r²SCAN-D4/SMD//B3LYP-D4 with 12 explicit outer waters gives the reaction of [Ge(OH)₅]⁻ with C₄H₆O₆ in water to give [Ge(C₄H₄O₆)(OH)₃(H₂O)]⁻ and H₂O (ligand, in any protonation state: L-tartrate) (remark: not checked against measurements, and ωB97M-V/SMD's mean absolute error on binding constants is 1.8 log units) a decimal logarithm of the equilibrium constant K at 25 °C of 12.1. r²SCAN+rVV10 gives the band of the antisymmetric Si-H stretch of SiH3 bonded to Si (4 modes per cell) at the reacting site after the step Si2H6(g) → SiH3* + SiH3* (at the two atoms of one dimer (bare Si and bare Si)) on otherwise hydrogen-saturated 2×1 silicon (001) surface (2.4 nm² cell) (remark: the product may have lower forms) an ω_harm (lowest mode of the band) of 2207 cm⁻¹ and a highest harmonic normal-mode frequency within the band of 2213 cm⁻¹. transition-state theory on r²SCAN+rVV10 predicts that the reaction Ru(tmm)(CO)3 → Ru(tmm)(CO)2* + CO* (Ru(tmm)(CO)3 = tricarbonyl(trimethylenemethane)ruthenium) at a full inhibitor layer of pyridine (bound by pyridine → C5H4N* + ½ H2; 4.7 per nm²), less one molecule per cell, on bare Cu(111) (1.48 nm² cell, gas at 10 Pa) (remark: not checked against measurements; an unconfirmed saddle; the inhibitors move aside, over an unknown barrier; with estimated vibrations) has an Arrhenius activation energy of the reaction from the adsorbed state at 250 °C of 1.45 eV, a log10 of the pre-exponential factor for the reaction from the adsorbed state in s⁻¹ at 250 °C of 13.0, a log10(k/s⁻¹) from the adsorbed state at 250 °C of -1.0, a log10 of the rate constant of the reverse reaction in s⁻¹ at 250 °C of 10.5 and a lg(r_f / s⁻¹) per site, reverse reaction excluded, T = 250 °C of -9.7. HSE06 gives wurtzite AlN alloyed with Fe at 16.7% of the cation sites (stress-free, one quasi-random Al40Fe8N48 cell) (remark: not checked against measurements; an electronic state is unsure) an a of 3.129 angstrom and a c of 5.002 angstrom. HSE06 on r²SCAN geometries gives a Zn atom (neighbours O at 1.92, 2.01, 2.04 and 2.05 Å; nearest metal Ga at 2.81 Å; 2.71 Å from the defect) at an O vacancy holding one H (charge 0; as H on metal; the missing O was bonded to 1 Ga and 2 Zn; nearest metals Zn at 1.8 Å, Zn at 2.1 Å, Zn at 2.7 Å, Zn at 2.8 Å and Ga at 2.8 Å) in amorphous ternary oxide containing gallium and zinc in a mole ratio of 1 to 5 (remark: a learned potential made the glass; the structure isn't a minimum in HSE06; this form is never the stable one in HSE06) a s-like net spin within the atom's PAW radius of 0.002 electrons, an α minus β p-electron population in the atom's PAW sphere of 0.001 electrons and a d spin density integrated over the atom's PAW sphere of 0.002 electrons. harmonic transition-state theory on RPBE//rev-vdW-DF2 predicts that the bond-breaking step CCHCHCHCO* → CCHCHCHC* + O* on oxygen-precovered rhodium (111), 7.9 O nm⁻² (1.01 nm² cell) (remark: the layer rearranges into a higher form than its reference, and a lower one may exist; the barrier may be too high, as the path starts above the reactants' lowest state; the search may have missed a lower arrangement of the layer) has a base-10 logarithm of the forward reaction rate constant in s⁻¹ at 200 °C of -6.6, a base-10 logarithm of the forward reaction rate constant in s⁻¹ at 300 °C of -3.2, a base-10 logarithm of the forward reaction rate constant in s⁻¹ at 400 °C of -0.7 and a base-10 logarithm of the per-site reverse rate constant in s⁻¹ at 300 °C and unit coverages of 2.3. optB88-vdW//rev-vdW-DF2 predicts that adsorbed CH₂OH on Mo(110) with preadsorbed CH₂CHCH₂ at 2.7 per nm² (1.12 nm² cell) (remark: the same calculation in rev-vdW-DF2 missed its lab check on clean surfaces) has a ΔE_form with CH₄, H₂O and H₂ gases as the energy reference of 0.82 eV and a change in adsorption energy relative to the clean surface (positive = weaker binding) of 0.34 eV. r²SCAN+rVV10 gives the reaction P=O + NH3 → P(NH2)-OH of one molecule with one P=O bond in borophosphosilicate glass with three B and two P to 14 Si (modelled as Si28B6P4O75) (at one 1.45 Å bond picked for a low transition state, with the attacked P bonded to O at 1.45, O at 1.56, O at 1.57 and O at 1.58 Å, and the double bond's O to P at 1.45 Å, the 1st of 2 such) (remark: the glass is a bond-switching model) a zero-point shift in the energy of the molecular precursor state at the bond (free gas and empty glass as reference) of 0.06 eV, a zero-point energy correction to the transition-state energy relative to the free gas and the empty glass of 0.00 eV and a zero-point vibrational energy correction to the reaction energy (isolated molecule and bare glass as reactants) of 0.13 eV.